Computed values

We ran PBE on a neutral Fe vacancy (next to 4 Co and 4 Fe) in monoclinic FeCo in No. 12 (24-site supercell, μ_Co at the Co-rich limit) and found that its formation energy is 1.90 eV.
We ran PBE on a neutral Ta vacancy in monoclinic NbTaO5 in No. 11 (28-atom simulation cell, with respect to the elemental phases) and found that its formation energy is 17.17 eV.
When a neutral Sc vacancy (site 1 of 4) in Sc8InGaAl2N12 in P-1 (24-atom cell, from the pure elements) is calculated with r2SCAN+D3(BJ) (remark: doubtful: it includes the strain energy of another functional's geometry), the formation energy is 10.04 eV.
We ran PBE on a neutral Te vacancy (site 1 of 2) in a sheet of tungsten telluride (36-site supercell, μ_W at the W-rich limit) and found that its formation energy is 1.83 eV.